atomic H adsorbed on Al-terminated γ-TiAl(110) precovered with 8.8 C per nm², cell cross-section 1.37 nm^2 | rev-vdW-DF2 (remark: the surface itself rearranges; the layer rearranges into a lower form than its reference; the layer has a lower arrangement that the search missed; may include a further rebuilding of the surface; the layer is metastable) | work function change on adsorption 0.05 eV | highest harmonic wavenumber of the adsorbate 1348 cm-1
adsorbed O atom on O-precovered Rh(211), precoverage 16.9 × 10¹⁴ cm⁻², cell cross-section 1.07 nm^2 | rev-vdW-DF2 (remark: the surface itself rearranges; an adsorbed state may be short-lived; the layer has a lower arrangement that the search missed; may include a further rebuilding of the surface; the layer is metastable) | work function change on adsorption -0.38 eV